Formula, Symmetry, Case, Method, Remark, Result
TiNbFe₄, F4̄3m, -, SevenNet-0 (machine-learned potential), without LO-TO splitting, maximum zone-center phonon frequency (no LO-TO splitting) 326 cm^-1
Sc₃In₂N₅, I4/mmm, -, PBE, doubtful: the gap is so narrow that the bands may be inverted, directionally averaged hole effective mass (harmonic mean) 0.476 m_0
InGaTe2, -, sheet, r2SCAN, -, directionally averaged hole effective mass (harmonic mean) 2.637 m_0
LiAlCl₄ (lithium aluminium chloride), -, "freestanding sheet, keeping the LiGaCl₄ lattice", PBE, without LO-TO splitting, maximum zone-center phonon frequency (no LO-TO splitting) 475 cm^-1
Au₇Ag₃Sn₂Bi₃, P3m1, under 6 GPa pressure, PBEsol, -, theoretical band-gap energy 0.00 eV
Zn₅S₂Se₂Te, I4̄m2, -, PET-OMat-S (machine-learned potential), without LO-TO splitting, maximum zone-center phonon frequency (no LO-TO splitting) 289 cm^-1
Ba₂LaMn₄O₈, Cmmm, -, r2SCAN, -, net spin moment 1.22 Bohr magnetons per atom
Lu₂GaAlO₆, Cm, -, PBEsol, -, average Lu-site bond length (first coordination sphere) 2.152 Å